We ran r2SCAN+rVV10 on alpha-Li₃BO₃ and found that its energy of cohesion is 5.26 eV atom⁻¹.

When rutile FeF₂ in P4₂/mnm (r2SCAN+U relaxed structure) is calculated with RPA, the energy of cohesion is 4.29 eV atom⁻¹. Experiment gives it a cohesive energy of 4.29 eV per atom (heats of formation).

We ran r2SCAN+rVV10 on alpha-alane (AlH₃) and found that its energy of cohesion is 2.77 eV atom⁻¹. In experiments on it, the cohesive energy is 2.67 eV per atom.

When LaB₆ in Pm-3m is calculated with r2SCAN+rVV10, the energy of cohesion is 6.64 eV atom⁻¹. When it is measured, the cohesive energy is 6.249 eV per atom (atomisation enthalpy at 298 K, laser-induced fluorescence).

We ran DFT-r2SCAN on rock salt AgBr in Fm-3m and found that its energy of cohesion is 2.55 eV atom⁻¹. Experimentally, it has a cohesive energy of 496.8 kJ/mol (enthalpy of atomisation at 298.15 K).

We ran r2SCAN+rVV10 on PbTlI₃ in Cmcm and found that its energy of cohesion is 2.70 eV atom⁻¹.

We ran r2SCAN+rVV10 on LuSi in Cmcm and found that its energy of cohesion is 5.58 eV atom⁻¹.

When NiCeC₂ in Amm2 is calculated with r2SCAN+rVV10, the energy of cohesion is 6.51 eV atom⁻¹.

We ran RPA on PdZr in Cmcm (structure from r2SCAN relaxation) and found that its energy of cohesion is 5.43 eV atom⁻¹.

When AlOCl in Pmmn is calculated with r2SCAN+rVV10, the energy of cohesion is 5.33 eV atom⁻¹.

We ran r2SCAN+rVV10 on uraninite (UO₂) and found that its energy of cohesion is 7.59 eV atom⁻¹. When it is measured, the cohesive energy is 7.303 eV per atom (heats of formation).

When ZnBaF₄ in Cmc2₁ is calculated with DFT-r2SCAN, the energy of cohesion is 4.58 eV atom⁻¹.

We ran DFT-r2SCAN on La2Zr2O7 in Fd-3m and found that its energy of cohesion is 7.35 eV atom⁻¹.

We ran r2SCAN+rVV10 on Sc₂ZnS₄ thiospinel and found that its energy of cohesion is 5.06 eV atom⁻¹.

When CdBi₂S₄ in C2/m is calculated with DFT-r2SCAN, the energy of cohesion is 3.01 eV atom⁻¹.

We ran DFT-r2SCAN on cubic Mo₄GaS₈ and found that its energy of cohesion is 4.69 eV atom⁻¹.